Simulation summary

Task: estimate the r²SCAN+rVV10 result for the reaction MoCl5 → MoCl4* + Cl* at a full inhibitor layer of acetic acid (bound by AcOH + OH* → C2H3O2* + H2O; 4.5 per nm²) on hydroxylated m-ZrO₂(1̄11) surface (4.5 bridging OH/nm²) (surface cell area 1.33 nm²) (remark: an unconfirmed saddle; other bonds change too).
Answer: q_Bader of the reacting Zr atom at the transition state 2.67 e, q_Bader of the reacting O atom at the transition state -1.31 e, q_Bader of the reacting Mo atom at the transition state 2.17 e and q_Bader of the reacting Cl atom at the transition state -0.47 e

Task: estimate the r²SCAN+rVV10 result for the etch step (*O)3ZrF + HF(g) → (*O)2ZrF2···*OH (HF adding across the Zr-O back bond; Zr in place of the reacting Si atom) on hydroxylated α-cristobalite SiO₂(101) (4.9 OH/nm², single silanols) (cell area 1.63 nm²) (remark: charges from the smooth valence density).
Answer: QTAIM charge of the reacting Zr atom in the transition state 2.70 e, QTAIM charge of the reacting O atom in the transition state -1.48 e, QTAIM charge of the reacting F atom in the transition state -0.77 e and QTAIM charge of the reacting H atom in the transition state 0.72 e

Q: What does r²SCAN+rVV10 give for the ligand transfer F* + TiCl4 → Cl* + TiFCl3, which hands Cl to a top Zr atom (originally bonded to 6 F) on β-ZrF₄(100) slab (1.54 nm² supercell) (remark: the saddle may be that of another motion)?
A: The q_Bader(Zr, reacting atom) at the TS is 2.81 e, the q_Bader(F, reacting atom) at the TS is -0.73 e, the q_Bader(Ti, reacting atom) at the TS is 2.12 e and the q_Bader(Cl, reacting atom) at the TS is -0.57 e.